V_As defect in the interface region of Al2O3 on In0.5Ga0.5As(110) (distance into In0.5Ga0.5As from interface 2 of 9.1 Å, interface 2 being the lower (110) face of In0.5Ga0.5As against Al2O3, neighbours 2 Ga + 2 In) was studied in DFT-HSE06 (remark: one site in one model), where its net spin moment (charge state 0) equals 1 μB, its shortest distance across the vacancy, In-In (charge state 0) equals 3.04 Å and its largest Hirshfeld spin of one atom, on Ga (charge state 0) equals 0.34 μB.
An O atom (bonded to 2 In and 1 Ga at 1.94 to 2.09 Å) in amorphous phase of In-Ga-Zn-O with 1:2:1 cation stoichiometry (pristine structure from quench run 5) was studied in r2SCAN with semicore states (remark: such values missed their lab check; a learned potential made the glass), where its quadrupole coupling C_Q of ¹⁷O equals 5.64 MHz.
Within TASK on r2SCAN geometries, heavily thallium-doped AlN (P63mc, 2.78% of the aluminum replaced, 1.3×10²¹ dopant atoms/cm³) (neutral dopants on a regular lattice, r2SCAN cell of the dopant-free crystal, SOC off) (remark: not checked against measurements) is found to have a shift on doping of the lowest level into which the valence band edge splits of -0.505 eV, a spectral weight of the lowest level into which the valence band edge splits of 13 %, a shift on doping of the second-lowest level into which the valence band edge splits of 0.047 eV and a spectral weight of the second-lowest level into which the valence band edge splits of 83 %.
Within r2SCAN+rVV10, a lone V ad-atom on W(110) (remark: this method missed its lab check on metal adatoms; functionals disagree on its spin) is found to have an adsorption energy from the free atom (negative if bound) of -4.696 eV.
Fe on Ti's site in anatase TiO2 in I41/amd (net spin 4 μB at charge +2 and 3 μB at charge +1) was studied in DFT-HSE06 (remark: the same atoms are lower as another defect; the spin is unsure; the carrier changes its orbital on the way; the host also self-traps holes; from an extrapolated curve; such barriers missed their lab check, and real ones can be far lower), where its classical capture barrier from the configuration-coordinate curves (hole capture at charge +1) equals 0.02 eV.
Within CCSD(T)//ωB97X-D3(BJ), the gas-phase dissociative ionization e⁻ + AlMe2(acac) → AlMe(acac) + CH3⁺ + 2 e⁻ (acac: acetylacetonato) (remark: not checked against measurements) is found to have a thermochemical threshold energy at 0 K of 13.56 eV.
Within DFT-PBEsol, the band of the Zn-C stretch of CH2 bonded to C and Zn (one mode per cell) at the reacting site after the step ZnEt2 → ZnEt* + Et* on clean (111) surface of iridium (1.0 nm² per periodic cell) (remark: the product may have lower forms) is found to have a mean length of the stretching bonds of 1.950 Å.
Within binary-encounter-Bethe (BEB) theory on G0W0 levels//ωB97X-D3(BJ), gaseous HfCl3(Me-amd) (name: trichloro(N,N'-dimethylacetamidinato)hafnium) (remark: not checked against measurements) is found to have an electron-impact ionization rate coefficient (Maxwellian electrons, kT = 2 eV) of 6.7e-16 m³/s, an electron-impact ionization rate coefficient (Maxwellian electrons, kT = 3 eV) of 5.8e-15 m³/s, an electron-impact ionization rate coefficient (Maxwellian electrons, kT = 5 eV) of 4e-14 m³/s and an electron-impact ionization rate coefficient (Maxwellian electrons, kT = 10 eV) of 2.1e-13 m³/s.
the aqueous cleavage of the Si-Si bond of SiH3-SiH3 (a cluster model of silicon) by OH⁻ (no further explicit waters, etchant at 1 mol/L, associative path) was studied in LC-ωPBE-D3(BJ)/SMD//B3LYP-D4 (remark: this method missed its lab check; with so few waters the separated reactants lie too high, so the etchant seems too reactive), where its Gibbs energy of the reactant complex relative to the separated reactants (25 °C) equals 16.0 kJ/mol, its Gibbs energy of the first intermediate relative to the separated reactants (adduct, 25 °C) equals -6.9 kJ/mol, its Gibbs energy of the second intermediate relative to the separated reactants (with the bond broken and a new group on the center, 25 °C) equals -14.9 kJ/mol, its Gibbs energy of the third transition state relative to the separated reactants (H transfer, 25 °C) equals -9.5 kJ/mol and its Gibbs energy of the product complex relative to the separated reactants (25 °C) equals -87.1 kJ/mol.
gaseous As(NEt2)2(OH)⁻ (doublet, anion of: bis(diethylamino)(hydroxy)arsine) was studied in ωB97X-D3(BJ) (remark: the ion is at best metastable), where its highest Hirshfeld spin population on one diethylamido ligand equals 0.15 and its Hirshfeld spin population on the hydroxo ligand equals 0.11.
Within r2SCAN with half a core hole, an O atom (of a hydroxyl; neighbours Ga at 1.88 Å (which has 4 O), In at 2.23 Å (6 O); H at 0.992 Å; 0.99 Å from the defect) at interstitial H (charge +1; as a hydroxyl; nearest metals Ga at 2.5 Å, Ga at 2.5 Å, In at 2.8 Å, In at 2.8 Å and Ga at 3.2 Å) in non-crystalline InGaZnO4 (broadening = 1 eV, energy calibrated to expt. ZnO peak) (remark: not checked against measurements; a learned potential made the glass; includes a lasting rearrangement of the glass) is found to have a peak cross-section of the O K-edge absorption (1st of 3 peaks) of 0.64 Mb, a peak cross-section of the O K-edge absorption (2nd of 3 peaks) of 1.51 Mb and a peak cross-section of the O K-edge absorption (3rd of 3 peaks) of 0.57 Mb.
Within ωB97X-D3(BJ), the reactant complex of the gas-phase ligand exchange Ru(Me-amd)2(CO)2 + BCl3 → Ru(Me-amd)Cl(CO)2 + BCl2N(C(CH3)(NCH3))(CH3) (singlet; Me-amd: N,N'-dimethylacetamidinate) is found to have a Ru-N distance (bond that the reaction breaks) of 2.08 Å, a Ru-N Mayer bond order (bond that the reaction breaks) of 0.74, a B-Cl distance (bond that the reaction breaks) of 1.84 Å, a B-Cl Mayer bond order (bond that the reaction breaks) of 1.12, a Ru-Cl distance (bond that the reaction forms) of 3.64 Å and a Ru-Cl Mayer bond order (bond that the reaction forms) of 0.03.